Simulation summary

| formula | space group | system | method | remark | result |
|---|---|---|---|---|---|
| Li9Mg2CoO3 | P-3m1 | - | PBEsol | - | electronic density of states near the Fermi level (within about 0.4 eV) 0.526 states/eV per atom; spin polarization around the Fermi energy -56.40 %; maximum atom-resolved spin moment 1.441 μB |
| Na2CoSe2 | Ibam | spins parallel | PBEsol | doubtful | electronic density of states near the Fermi level (within about 0.4 eV) 0.703 states/eV per atom; spin polarization around the Fermi energy -42.26 % |
| C6H8N2Te2 | P21/c | at 4.5 GPa | r2SCAN+D3(BJ) | - | electronic density of states near the Fermi level (within about 0.4 eV) 0.088 states/eV per atom |
| V7Cr6 | R-3m | +1.5% biaxial strain in the (0001) plane | r2SCAN | doubtful: the average over energy may be far from the value at the Fermi level itself, and can even change the other way | electronic density of states near the Fermi level (within about 0.4 eV) 0.926 states/eV per atom |
| Co3PdPt2 | Amm2 | no spin | PBEsol | - | electronic density of states near the Fermi level (within about 0.4 eV) 2.366 states/eV per atom |
| Nb2MoAl | Fm-3m | - | r2SCAN | - | electronic density of states near the Fermi level (within about 0.4 eV) 0.839 states/eV per atom |
| Fe2Pd7 | Fmmm | spins ferromagnetic | PBEsol | - | electronic density of states near the Fermi level (within about 0.4 eV) 0.867 states/eV per atom; spin polarization around the Fermi energy -38.90 %; maximum atom-resolved spin moment 3.158 μB |
| CrPt9Ag2 | P4/mmm | spins ferromagnetic | LDA | - | electronic density of states near the Fermi level (within about 0.4 eV) 1.070 states/eV per atom; spin polarization around the Fermi energy 17.02 %; maximum atom-resolved spin moment 2.144 μB |